First-principles data

Task: estimate the PET-OMat-S (machine-learned potential) result for NaNiSe2 in C2/c (+2% biaxial strain in the (001) plane, other dimensions held) (remark: doubtful: it relaxed to a cell whose proportions differ from the given one's by over 8%).
Answer: energy relative to the unstrained structure 4.103 meV per atom and ⟨σ_∥⟩ (tension positive) 1.365 GPa

Q: What does PET-MAD-S 1.6 (machine-learned potential) give for AlB2-type zirconium diboride ((0001) in-plane biaxial strain of -3.6%)?
A: The energy relative to the unstrained structure is 33.46 meV per atom and the ⟨σ_∥⟩ (tension positive) is -15.89 GPa.